Computed values

Formula, Space group, Functional, Result
Rb2NaScF6, Fm-3m, r2SCAN, electron effective mass mn* (density of states) 26 m0; effective conduction band density of states (300 K) 3.3e+21 cm^-3; splitting between the lowest and second-lowest conduction bands 0.00 eV; mh* 5.8 m0; valence-band density-of-states effective mass 19 m0; effective density of states at the valence band edge at 300 K 2e+21 cm^-3
V4ZrS8, "P6_3/mmc, no. 194", r2SCAN, electron effective mass mn* (density of states) 5.1 m0; effective conduction band density of states (300 K) 2.9e+20 cm^-3; CB1–CB2 separation within the CBM spin channel 0.00 eV; mh* 2.5 m0; valence-band density-of-states effective mass 2.5 m0; effective density of states at the valence band edge at 300 K 1e+20 cm^-3
Gd10C4Cl17, "P-1, no. 2", r²SCAN+rVV10, electron effective mass mn* (density of states) 4.3 m0; effective conduction band density of states (300 K) 2.2e+20 cm^-3; CB1–CB2 separation within the CBM spin channel 0.10 eV; mh* 26 m0; valence-band density-of-states effective mass 9.0 m0; effective density of states at the valence band edge at 300 K 6.8e+20 cm^-3
Ag5LaTe4, "Immm, no. 71", r²SCAN+rVV10, electron effective mass mn* (density of states) 0.056 m0; effective conduction band density of states (300 K) 3.3e+17 cm^-3; splitting between the lowest and second-lowest conduction bands 0.85 eV; mh* 0.21 m0; valence-band density-of-states effective mass 0.50 m0; effective density of states at the valence band edge at 300 K 9e+18 cm^-3
Na2YCuF8, P-1, r2SCAN, electron effective mass mn* (density of states) 21 m0; effective conduction band density of states (300 K) 2.4e+21 cm^-3; mh* 4.9 m0; valence-band density-of-states effective mass 11 m0; effective density of states at the valence band edge at 300 K 9.2e+20 cm^-3; splitting of the top two valence bands 0.10 eV
NpLiCsBr6, "P-31c, no. 163", r²SCAN+rVV10, electron effective mass mn* (density of states) 17 m0; effective conduction band density of states (300 K) 1.7e+21 cm^-3; CB1–CB2 separation within the CBM spin channel 0.00 eV; mh* 46 m0; valence-band density-of-states effective mass 19 m0; effective density of states at the valence band edge at 300 K 2.2e+21 cm^-3
PdAcRbO3, "C2/m, no. 12", r2SCAN, electron effective mass mn* (density of states) 1.5 m0; effective conduction band density of states (300 K) 4.8e+19 cm^-3; splitting between the lowest and second-lowest conduction bands 0.10 eV; mh* 3.2 m0; valence-band density-of-states effective mass 6.0 m0; effective density of states at the valence band edge at 300 K 3.7e+20 cm^-3
TlHgIrF6, P-31c, r2SCAN, electron effective mass mn* (density of states) 1.8 m0; effective conduction band density of states (300 K) 6.1e+19 cm^-3; splitting between the lowest and second-lowest conduction bands 0.14 eV; mh* 7.5 m0; valence-band density-of-states effective mass 8.0 m0; effective density of states at the valence band edge at 300 K 5.7e+20 cm^-3
C11H11NO2, P21/m, r²SCAN+rVV10, electron effective mass mn* (density of states) 4.3 m0; effective conduction band density of states (300 K) 2.2e+20 cm^-3; splitting between the lowest and second-lowest conduction bands 0.28 eV; mh* 4.3 m0; valence-band density-of-states effective mass 5.2 m0; effective density of states at the valence band edge at 300 K 2.9e+20 cm^-3
ScCuOTe, "P4/nmm, no. 129", r2SCAN, electron effective mass mn* (density of states) 5.4 m0; effective conduction band density of states (300 K) 3.1e+20 cm^-3; splitting between the lowest and second-lowest conduction bands 0.00 eV; mh* 0.47 m0; valence-band density-of-states effective mass 2.4 m0; effective density of states at the valence band edge at 300 K 9.4e+19 cm^-3
C7H2NBr2Cl, "P2_1/m, no. 11", r²SCAN+rVV10, electron effective mass mn* (density of states) 5.9 m0; effective conduction band density of states (300 K) 3.6e+20 cm^-3; splitting between the lowest and second-lowest conduction bands 0.00 eV; mh* 2.3 m0; valence-band density-of-states effective mass 2.6 m0; effective density of states at the valence band edge at 300 K 1e+20 cm^-3
Cr3AlLi4O8, "P2/m, no. 10", r²SCAN+U, electron effective mass mn* (density of states) 13 m0; effective conduction band density of states (300 K) 1.1e+21 cm^-3; CB1–CB2 separation within the CBM spin channel 0.00 eV; mh* 9.1 m0; valence-band density-of-states effective mass 11 m0; effective density of states at the valence band edge at 300 K 8.9e+20 cm^-3
P2N7H12Br, P-1, r²SCAN+rVV10, electron effective mass mn* (density of states) 0.47 m0; effective conduction band density of states (300 K) 8.1e+18 cm^-3; splitting between the lowest and second-lowest conduction bands 1.24 eV; mh* 2.8 m0; valence-band density-of-states effective mass 3.9 m0; effective density of states at the valence band edge at 300 K 1.9e+20 cm^-3
SrPuO8Se2, "P-1, no. 2", r2SCAN, electron effective mass mn* (density of states) 11 m0; effective conduction band density of states (300 K) 9.8e+20 cm^-3; CB1–CB2 separation within the CBM spin channel 0.02 eV; energy offset to the CBM of the other spin channel 0.33 eV; mh* 7.6 m0; valence-band density-of-states effective mass 6.3 m0
ZrAuRbS3, "P2_1/m, no. 11", r²SCAN+rVV10, electron effective mass mn* (density of states) 1.6 m0; effective conduction band density of states (300 K) 5.3e+19 cm^-3; splitting between the lowest and second-lowest conduction bands 0.11 eV; mh* 1.0 m0; valence-band density-of-states effective mass 2.0 m0; effective density of states at the valence band edge at 300 K 7e+19 cm^-3
NdPO4, P6222, r2SCAN, electron effective mass mn* (density of states) 0.83 m0; effective conduction band density of states (300 K) 1.9e+19 cm^-3; splitting between the lowest and second-lowest conduction bands 0.57 eV; mh* 4.1 m0; valence-band density-of-states effective mass 4.1 m0; effective density of states at the valence band edge at 300 K 2.1e+20 cm^-3
Mn4HgBr8, "R-3m, no. 166", r²SCAN+U+rVV10, electron effective mass mn* (density of states) 4.4 m0; effective conduction band density of states (300 K) 2.3e+20 cm^-3; CB1–CB2 separation within the CBM spin channel 0.00 eV; energy offset to the CBM of the other spin channel 0.61 eV; mh* 1.4 m0; valence-band density-of-states effective mass 2.5 m0
PaRbI6, "C2/m, no. 12", r²SCAN+rVV10, electron effective mass mn* (density of states) 29 m0; effective conduction band density of states (300 K) 3.8e+21 cm^-3; splitting between the lowest and second-lowest conduction bands 0.13 eV; mh* 1.1 m0; valence-band density-of-states effective mass 1.4 m0; effective density of states at the valence band edge at 300 K 4.1e+19 cm^-3
GaZnCuSe3, "Cm, no. 8", r2SCAN, electron effective mass mn* (density of states) 0.096 m0; effective conduction band density of states (300 K) 7.4e+17 cm^-3; splitting between the lowest and second-lowest conduction bands 1.85 eV; mh* 0.62 m0; valence-band density-of-states effective mass 2.0 m0; effective density of states at the valence band edge at 300 K 7.3e+19 cm^-3
RaNiCm2O5, "Immm, no. 71", r²SCAN+U, electron effective mass mn* (density of states) 1.0 m0; effective conduction band density of states (300 K) 2.5e+19 cm^-3; CB1–CB2 separation within the CBM spin channel 0.44 eV; mh* 3.2 m0; valence-band density-of-states effective mass 3.3 m0; effective density of states at the valence band edge at 300 K 1.5e+20 cm^-3
CeRaAs2, "R-3m, no. 166", r²SCAN+rVV10, electron effective mass mn* (density of states) 20 m0; effective conduction band density of states (300 K) 2.2e+21 cm^-3; splitting between the lowest and second-lowest conduction bands 0.05 eV; mh* 1.1 m0; valence-band density-of-states effective mass 4.4 m0; effective density of states at the valence band edge at 300 K 2.3e+20 cm^-3
NO2OsF6, "Cmmm, no. 65", r²SCAN+rVV10, electron effective mass mn* (density of states) 11 m0; effective conduction band density of states (300 K) 8.9e+20 cm^-3; CB1–CB2 separation within the CBM spin channel 0.03 eV; valence-band density-of-states effective mass 36 m0; effective density of states at the valence band edge at 300 K 5.3e+21 cm^-3; spacing between the uppermost valence band and the next one of like spin 0.00 eV
MoInBa2O6, "I4/mmm, no. 139", r²SCAN+U, electron effective mass mn* (density of states) 3.6 m0; effective conduction band density of states (300 K) 1.7e+20 cm^-3; CB1–CB2 separation within the CBM spin channel 0.18 eV; mh* 5.3 m0; valence-band density-of-states effective mass 5.6 m0; effective density of states at the valence band edge at 300 K 3.4e+20 cm^-3
TaY3O7, "Cmcm, no. 63", r2SCAN, electron effective mass mn* (density of states) 4.4 m0; effective conduction band density of states (300 K) 2.3e+20 cm^-3; splitting between the lowest and second-lowest conduction bands 0.00 eV; mh* 1.8 m0; valence-band density-of-states effective mass 2.0 m0; effective density of states at the valence band edge at 300 K 7.2e+19 cm^-3